slab model of the orthorhombic Pca21 HfO$_{2}$ (001) surface (free-standing, 6 cation layers), c is the polar axis, NH on O sites at 2 per 26 Å² on each surface, faces assigned from the as-cleaved polarization by r²SCAN+rVV10 (remark: not checked against measurements; the film left that phase as it relaxed, and what it became depends on the search) -> average bond length d$_{avg}$ of O coordinated to 3 metal atoms at the surface with negative polarization charge 2.05 angstrom, mean atoms-in-molecules (AIM) charge per O atom bonded to 3 cations at the negative (P−) polar face -1.28 e
slab model of the orthorhombic Pca21 ZrO$_{2}$ (101) surface (free-standing, 8 cation layers), top and bottom surfaces each with 2 adsorbed H$_{2}$O per 37 Å² cell, polar direction c by r²SCAN+rVV10 (remark: not checked against measurements; it may have no barrier to the lower form; only metastable) -> average M–O_3c bond length on the positive polar face 2.13 angstrom, mean Bader charge q$_{B}$ of μ_3-O at the surface on the positive side of the polarization -1.31 e, average cation–OH bond length for 1-fold coordinated OH on the positive polar surface 2.07 angstrom, avg. Bader partial charge of OH (bound to 1 cation, positive polar surface) -0.70 e, average cation–OH bond length for 2-fold coordinated OH on the positive polar surface 2.21 angstrom, average Bader charge q$_{B}$ of OH bridging 2 cations on the positively polarised face -0.72 e
slab model of the orthorhombic Pca21 Hf$_{0.5}$Zr$_{0.5}$O$_{2}$ (001) surface (free-standing, 8 cation layers), slab with 2 H$_{2}$O taken up per side in a 26 Å² cell, c as the polar axis, Hf planes alternating with Zr planes, positive/negative faces defined as cut by r²SCAN+rVV10 (remark: not checked against measurements; the film left that phase as it relaxed, and what it became depends on the search) -> average bond length d$_{avg}$ of O coordinated to 3 metal atoms at the surface with negative polarization charge 2.09 angstrom, mean atoms-in-molecules (AIM) charge per O atom bonded to 3 cations at the negative (P−) polar face -1.30 e, ⟨d(M–OH)⟩ for μ_2-OH on the P− face 2.19 angstrom, ⟨q$_{Bader}$⟩ for OH coordinated by 2 cations on the negative polar face -0.70 e